At the rev-vdW-DF2 level, Al(CH3) adsorbates on θ-CuAl2(101) with Al/Cu termination (in-plane cell area 1.41 nm²) (remark: not checked against measurements; at best metastable in rev-vdW-DF2) shows an E_form per adsorbate (mean, 11.4 nm⁻², reference states Al(s), CH4(g), H2(g)) of 0.60 eV. According to LAK on r2SCAN geometries, an O atom (bonded to 3 Ga; 2.80 Å from the defect) at an O vacancy (charge 0; the missing O was bonded to 2 Ga and 1 Zn; nearest metals Ga at 1.4 Å, Ga at 1.5 Å, Zn at 2.1 Å, Zn at 3.1 Å and Ga at 3.1 Å) in amorphous gallium-zinc oxide (2:1 Ga:Zn) (remark: such values missed their lab check; a learned potential made the glass) has a ¹⁷O QCC (C_Q) of 5.28 MHz. At the level of a mean-field microkinetic model on RPBE//rev-vdW-DF2 (worse than guessing on published processes), thermal ALD of Cu on Cu(111) from Cu(acac)2, then Si2H6 (doses: 10 Pa for 2 s then 100 Pa for 10 s, with 5 s purges, acac: acetylacetonate) (remark: this model missed its lab check; the precursor already loosens a ligand as it lands; the model has no sink for the precursor's carbon, so any that stays limits growth; no growth of Cu, with solid Si favoured; that may be false, as this functional puts deposition too far uphill) shows a net number of Cu atoms deposited per unit area per cycle at 300 °C of 0.00 atoms/nm² and a net number of Cu atoms deposited per unit area per cycle at 400 °C of 0.00 atoms/nm². At the DD-PBE0 on HSE06 geometries level, the nitrogen-nitrogen pair (NO–NO) in hexagonal La2O3 in P-3m1, No. 164 (charge -1, spin 1/2, on the O site with 6 La at a mean 2.73 Å and the O site with 4 La at a mean 2.39 Å, about Cs symmetry, nucleus: La with 2 N at 2.34 to 2.78 Å and 5 O at 2.37 to 2.83 Å, 2.78 Å from the atom with the most spin, mean of 2 alike) (remark: this charge is never the stable one) shows a local spin population from Voronoi analysis of 0.008 electrons. According to RPBE on rescaled r2SCAN geometries, a freestanding 0.81-nm-diameter nanowire oriented along the [110] direction of Mo3Al in Pm-3n, No. 223 (24 atoms/cell, cell formula Al6Mo18) (remark: functionals differ widely on its moments; its moments gain little, and may vanish with more k-points) has an electronic density of states at the Fermi energy, N(E_F) of 1.06 states/(eV atom). According to r2SCAN+rVV10, the reaction N-H* + SiH3(NsBu2) → N-SiH3* + HNsBu2 (first ligand exchange; NsBu2 = di-sec-butylamido) on β-Si3N4(0001) surface with 6.0 NH2/nm² and 6.0 NH/nm² (in-plane supercell area of 1.50 nm²) (remark: charges from the smooth valence density) has a transition-state Bader charge of the reacting hydrogen atom of 0.49 e and a transition-state Bader charge of the reacting silicon atom of 2.75 e. At the LAK on r2SCAN geometries level, an O atom (neighbours Ga at 1.85 Å (which has 4 O), Ga at 1.90 Å (4 O), Zn at 1.94 Å (4 O); 2.88 Å from the defect) at an O vacancy (charge +2; the missing O was bonded to 1 Ga and 3 Zn; nearest metals Zn at 2.1 Å, Ga at 2.3 Å, Zn at 2.5 Å, Zn at 2.7 Å and Zn at 2.9 Å) in amorphous gallium-zinc oxide (1:2 Ga:Zn) (remark: such values missed their lab check; a learned potential made the glass; includes a lasting rearrangement of the glass) shows a ¹⁷O QCC (C_Q) of 5.97 MHz and an asymmetry parameter of the nuclear quadrupole interaction of 0.65. At the r2SCAN on HSE06 geometries level, the scandium-zinc pair (ScGa–ZnGa) in wurtzite GaN (charge 0, spin 1/2, about Cs symmetry, nucleus: Ga with 4 N at 1.91 to 1.95 Å, 3.82 Å from the atom with the most spin, mean of 2 alike) (remark: the isotropic part lacks core polarization; in a test radical the isotropic part was over 25% off the all-electron value) shows a gallium-69 contact hyperfine constant of -19.8 MHz and a Ga-69 dipolar hyperfine constant A_dip (A∥ = A_iso + 2A_dip) of -0.49 MHz. At the HSE06 level, Au on Ba's site in rhombohedral BaTiO3 in R3m shows an Au–O nearest-neighbour bond length for charge +3 of 1.89 Å, a displacement of Au from the lattice site in charge state +3 of 1.00 Å, an Au–O nearest-neighbour bond length for charge +1 of 1.99 Å, a displacement of Au from the lattice site in charge state +1 of 1.47 Å, an Au–O nearest-neighbour bond length for charge -1 of 2.61 Å and a displacement of Au from the lattice site in charge state -1 of 0.29 Å. At the TASK level, interstitial H near the interface of HfSiO4 on Si(001) (0.1 Å into the Si from interface 1, the upper (001) face of Si against HfSiO4, bonded to 1 O at charge +1, bonded to 1 Si at charge -1) (remark: one site in one model; shallow levels aren't counted; includes a wider rearrangement of the stack; its depth differs with its charge) shows an equilibrium charge state at E_F = E_VBM of Si of 1 e and a charge state of lowest formation energy at the Si conduction band minimum of -1 e. At the HISS + one-dimensional multiphonon theory with HSE06 coupling level, the oxygen self-interstitial (O_i) in MgO in Fm-3m, No. 225 (N↑ − N↓ equivalent to 1 μB at q = -1 and 0 μB at q = -2) (remark: one charge is never the lowest (negative U); one vibration describes it poorly; such values missed their lab check badly, and real capture can be far faster) shows an electron capture cross-section σ_n at 300 K via direct multiphonon emission, defect charge q = -1 before capture of 2.1e-20 cm². According to rev-vdW-DF2//r2SCAN+rVV10, the reaction AlI3* → Al vacancy + AlI3(g) at a top Al atom (originally bonded to 5 F) on (11-20) face of alpha-AlF3 (surface area of 1.39 nm² per cell) (remark: not checked against measurements; a state may be metastable) has an energy change on desorption of the etch product of 1.95 eV. According to optB88-vdW//rev-vdW-DF2, CH3OH* dissociation to CH2OH* + H* on N(CH3)2/Mo(321) with 3.6 N(CH3)2 species/nm² (in-plane cell area 1.11 nm²) (remark: not checked against measurements) has a surface reaction energy ΔE, each adsorbate in its own cell of -0.11 eV. According to dielectric-dependent range-separated hybrid r2SCAN, monolayer puckered SnSe (free-standing) containing Si_Sn (remark: one charge is never the lowest in HSE06 (negative U); an unsure charge correction; such values missed their lab check) has a charge-state transition level (2+/1+) referenced to the VBM of 0.67 eV, a charge-state transition level (2+/1+) under the CBM of 1.52 eV and a vacuum-aligned ε(+2/+1) of -4.41 eV. According to B3LYP-D4/C-PCM, the aqueous cleavage of the Si-O bond of SiF3-OSiH3 (a cluster model of SiO2) by HF2⁻ (6 further explicit waters, etchant at 1 mol/L, associative path) (remark: this method missed its lab check) has a rise in G at 25 °C evaluated between the same two points as the ωB97M-V barrier of 28.1 kJ mol⁻¹. At the optB88-vdW//rev-vdW-DF2 level, CH3NCH2* → CH3NCH* + H* on Al/Ru-terminated RuAl(110) (remark: not checked against measurements) shows a surface reaction energy ΔE, each adsorbate in its own cell of -0.56 eV. At the HISS level, interstitial hydrogen in amorphous indium tin zinc oxide (In:Sn:Zn = 3:1:2) (sample-averaged) (remark: a learned potential made the glass; the activation energy is too high, to judge by measurements on In-Ga-Zn oxides) shows an E_m (long-range, from the deepest site), q = +1 of 1.24 eV. At the r2SCAN on HSE06 geometries level, boron at the silicon position neighboring vanadium at the silicon position in 4H-SiC in P63mc, No. 186 (4H polytype, charge -1, spin 1/2, on the hexagonal site of Si and the quasi-cubic site of Si, about C1 symmetry, nucleus: Si with 4 C at 1.88 to 1.90 Å, 3.01 Å from the atom with the most spin) (remark: the isotropic part lacks core polarization) shows an A_iso(²⁹Si) of -29.4 MHz and an axial spin-dipolar term b of the ²⁹Si A-tensor (A∥ = a_iso + 2b) of -1.22 MHz. According to HSE06, the boron-nitrogen pair (BSi–NO) in hafnon (HfSiO4) (ground-state configuration in each charge state) (remark: the supercell may bias an open shell's anisotropy; not checked against measurements) has a lowest principal value of the force dipole tensor at defect charge q = -1, Fermi level at the top of the valence band (positive when it dilates the crystal) of -9.3 eV, an intermediate principal value of the elastic dipole tensor (positive = expansive) for charge state -1, Fermi level at the VBM of -7.1 eV and a maximum eigenvalue of the elastic dipole tensor P_ij for q = -1 and E_F = E_VBM (positive = expansive) of -2.6 eV. According to r2SCAN+rVV10, perovskite CaTiO3 with 4 Na for Ca and 4 Ta for Ti in 8 formula units (one quasi-random cell, stress-free, space group P1) (remark: not checked against measurements) has an average Ca bond length of 2.463 Å, a d_min of Ca bonds of 2.313 Å, an effective number of neighbours coordinating calcium of 7.8, a maximum atomic displacement of Ca relative to its ideal position of 0.34 Å, an average Na bond length of 2.529 Å and a d_min of Na bonds of 2.333 Å. According to harmonic transition-state theory on RPBE//rev-vdW-DF2, the reaction Ru(EtCp)2* → Ru(cyclo[C(CH2CH3)CCHCHCH])(EtCp)* + H* on Ru(10-15) precovered with 1.2 (EtCp) per nm² (1.69 nm² cell) (remark: may be too fast, as any rise to the separated fragments isn't counted) has a common logarithm of the reaction probability per surface collision from the gas phase at 300 °C, layer blocking not included of -13.4. According to TASK, a regular Si atom (as a self-trapping site) near the interface of Si4O5N2 on Si(001) (at a depth of 1.8 Å in amorphous Si4O5N2 from interface 1, 4-fold coordinated by N) (remark: one site in one model; shallow levels aren't counted) has a thermodynamically stable charge state across the entire band gap of Si of 0.00 e. At the PBEsol level, the band of the O-H stretch of OH bonded to Ge (one mode per cell) at the reacting site after the step Ge-O-H* + HfCl4 → Ge-O-HfCl3* + HCl (earlier: GeCl4 binds at O-H and loses Cl as HCl, then H2O replaces the grafted group's Cl with OH, releasing HCl (three times)) on α-cristobalite SiO2(101) with 4.9 single silanols per nm² (1.6 nm² cell) (remark: not checked against measurements; the product may have lower forms) shows an IR intensity per cell with the field normal to the surface of 16 km/mol. At the rev-vdW-DF2 level, SiCl4 on Si-terminated CoSi2(111) with 1.3 iPr-amd nm⁻² preadsorbed (1.49 nm² cell, iPr-amd: N,N'-diisopropylacetamidinate) shows a chlorine–silicon bond length in the adsorbate of 2.04 Å. According to HSE06, gold at the magnesium position (AuMg) in ordered Mg0.125Zn0.875Se in F-43m, No. 216 (ordered alloy) has a FWHM at 300 K of the luminescence from electron capture by a centre of charge 0 of 0.26 eV. According to PBEsol at r2SCAN's lattice, the strontium-hydrogen pair (Sr_Hf–H_i) in o-HfO2 in Pca21, No. 29 (charge -3, C1 symmetry, local vibrational mode: the highest of 3) has a ν_harm of 1425 cm⁻¹. At the HSE06 level, hafnium at the bismuth position (HfBi) in α-Bi2Te3 (remark: a further charge may be stable; this method missed its lab check) shows a most positive stable charge state of 1 e and a lower end of the stable charge-state range of 0.00 e. According to r2SCAN, ferroelectric orthorhombic HfO2 (space group Pca21) with 6.25% of the anion sites occupied by Se (fully relaxed Hf32O60Se4 supercell) (remark: not checked against measurements) has a ⟨ε_∞⟩ of 5.28. At the ωB97M-V/SMD//B3LYP-D4 level, Si–Si bond rupture in aqueous medium with OH⁻ as the etching species (silicon represented by the cluster Si(SiH3)F2–SiH3) (with 2 extra explicit water molecules and 1 M etchant, via an associative route) (remark: this method missed its lab check) shows a reactant complex (RC) electronic energy relative to infinitely separated reactants of -19.0 kJ mol⁻¹, an electronic energy of intermediate 1 (adduct) referenced to the infinitely separated reactants of -136.7 kJ mol⁻¹, an electronic energy of TS2 (Si–Si bond cleavage) relative to separated reactants of -88.1 kJ mol⁻¹, a ΔE_el(separated reactants → IM2, bond broken and new group on the central atom) of -91.5 kJ mol⁻¹, an electronic energy of the third transition state (hydrogen transfer) with respect to the separated reactants of -82.4 kJ mol⁻¹ and an electronic energy change from the isolated reactants to the product complex of -243.8 kJ mol⁻¹. According to RPBE//rev-vdW-DF2, the reaction SiH3Cl* → SiH2Cl* + H* on Si-terminated PtSi(011) (axes b < a < c) precovered with 4.4 PF3 per nm² (in-plane cell area 1.58 nm²) (remark: the layer rearranges into a lower form than its reference; the layer has a lower arrangement that the search missed; counts from the reactant's rearranged layer; the search may have missed a lower arrangement of the layer; the reactant is unbound in this method, so this means little) has an activation barrier relative to the adsorbed reactant of 0.37 eV. At the harmonic transition-state theory on RPBE//rev-vdW-DF2 level, the reaction I2* → 2 I* on Al-terminated D023-ZrAl3(110) (remark: no saddle was found on the path) shows a decadic logarithm of the forward rate coefficient in s⁻¹ at 200 °C of 12.9, a decadic logarithm of the forward rate coefficient in s⁻¹ at 300 °C of 13.0, a decadic logarithm of the forward rate coefficient in s⁻¹ at 400 °C of 13.1, a log10 of the reverse rate constant in s⁻¹ at 300 °C, per site at unit coverages of -7.0 and a log10 of the reactive sticking coefficient at 300 °C of 0.0. According to CCSD(T) with measured sublimation enthalpies and rev-vdW-DF2's formation energy of the solid, the reaction 3 Mo(N(CH3)2)4(g) + SiH3N(CH3)2(g) → Mo3Si(s) + 8 HN(CH3)2(g) + 5 CH3NCH2(g) has an enthalpy of reaction at 298 K of -2.39 eV.